Crystal & Symmetry & System & Functional & Remark & Result \\
\hline
Zr₂WTaS₈ & P3m1 & - & DFT (LDA) & - & DOS near E_F (about ±0.4 eV) 0.367 states/eV per atom \\
C₂₀H₁₀N₂ & P1̄ & at 4 GPa & r²SCAN+D3(BJ) & doubtful & m_h* (harmonic average over directions) 2.184 m₀ \\
WHf₂Si₃C₆ & P3m1 & - & SCAN & - & DOS near E_F (about ±0.4 eV) 0.182 states/eV per atom \\
InNi₃ & P6₃/mmc & -2.4% uniaxial strain along [0001] & DFT (PBEsol) & - & DOS near E_F (about ±0.2 eV) 1.072 states/eV per atom; spin polarization near the Fermi level -33.99 %; highest spin moment of any atom 0.163 μB; energy relative to the unstrained structure 5.261 meV per atom; axial stress under uniaxial loading (tensile positive) -5.973 GPa \\